DFT results

hydroxylated monoclinic HfO2(001) surface (7.6 bridging OH/nm²), surface O atom (bonded to 2 Hf, and to Hf of the adsorbate; 0.1 Å below the adsorbate-free surface's top heavy atom; one of 2 alike) beside the adsorbed product of the step O-H* + (O)2Hf(NMe2)2* → (O)3Hf(NMe2)* + HNMe2 (earlier: Hf(NMe2)4 binds at O-H and loses NMe2 as HNMe2, then the grafted group loses NMe2 as HNMe2 to another O-H), at a coverage of 0.95/nm² / r²SCAN+rVV10 (remark: the product may have lower forms) / shortest O–Hf bond length: 2.03 Å / maximum O–Hf bond length: 2.13 Å / d(O–Hf_ads): 2.09 Å